DFT results

methylated amorphous SiO<sub>2</sub> with 2.8 Si-CH<sub>3</sub>/nm² and 1.4 OH/nm² (model of SiOCH), tris(tert-butoxy)(hydroxy)silane adsorbed, slab cell with a surface area of 1.45 nm² / transition-state theory on rev-vdW-DF2//r2SCAN+rVV10 (remark: not checked against measurements; one patch of a glass that a learned potential made; the slab may have a lower form) / Arrhenius activation energy for molecular desorption (250 °C): 0.89 eV / log10 of the rate coefficient for molecular desorption in s⁻¹ at 150 °C: 9.3 / log10 of the rate coefficient for molecular desorption in s⁻¹ at 250 °C: 11.4 / log10 of the rate coefficient for molecular desorption in s⁻¹ at 350 °C: 12.7